At the HSE06 ΔSCF on r²SCAN+rVV10 geometries level, an O atom (in C3H7AlO; bonded to C and Al; accepting an H bond from O) of the adsorbed product of the step O-H* + O-AlMe(OiPr)* → (O)2Al(OiPr)* + CH4 (earlier: AlMe2(OiPr) monomer binds at O-H and loses Me as CH4) on a-SiO₂ functionalized with OH at 4.1 groups/nm² (areal coverage of 0.69 per square nanometer) (remark: its lab check passed, but had no case like this; one small patch, and a learned potential made the glass; the surface is metastable, as it has a lower form; the product may have lower forms) shows a BE(O 1s) relative to E_vac of the surface prior to adsorption (single-line experimental calibration) of 537.48 eV and an O 1s chemical shift referenced to the substrate's own O 1s line of -0.69 eV. At the HSE06 ΔSCF on r²SCAN+rVV10 geometries level, a surface O atom (bonded to H and Hf, and to Si of the adsorbate; 0.6 Å above the adsorbate-free surface's top heavy atom) beside reacted SiMe3Cl (split into C3H9Si (on O) and Cl (on Hf)) on monoclinic HfO₂(-111) hydroxylated to 2.3 bridged and 2.3 terminal OH groups/nm² (areal coverage of 0.76 per square nanometer) (remark: its lab check passed, but had no case like this; other products may be lower) shows a BE(O 1s) relative to E_vac of the surface prior to adsorption (single-line experimental calibration) of 538.17 eV and an O 1s chemical shift referenced to the substrate's own O 1s line of 2.98 eV.